DFT results

## tetragonal ZnRh2Nb in I4/mmm, +3.6% shear, axes [001] and [110]
DFT (r2SCAN) results
R(589 nm): 54.74 %
index of refraction n for 589 nm light: 4.704
imaginary part of the refractive index at 589 nm: 3.006
index of refraction n for 193 nm light: 1.146
imaginary part of the refractive index at 193 nm: 2.464

## rhombohedral IrMo in R-3m
DFT (PBEsol) results
R(589 nm): 68.27 %
index of refraction n for 193 nm light: 1.185